crystal, system, functional, remark, initial-state In 1s binding-energy shift (relative to its element's mean in the defect-free film) [eV], initial-state In 1s binding-energy shift (relative to the same atom without the defect) [eV]
amorphous InGaZnO4, "In atom (with a share of the trapped electrons; neighbours O at 2.19 and 2.36 Å; nearest metal Zn at 3.13 Å; 3.46 Å from the defect) at interstitial H (charge -1; as a hydroxyl; nearest metals Zn at 2.4 Å, Ga at 2.7 Å, In at 2.8 Å, In at 2.9 Å and Zn at 3.3 Å)", DFT (r2SCAN), "not checked against measurements; a learned potential made the glass; metals trap two of the electrons, and in HSE06 such forms are almost never as stable as charge +1; includes a lasting rearrangement of the glass; without the cell's charged background, about 0.2 eV higher per unit of positive charge; with the core hole its sign may differ", 0.25, 0.64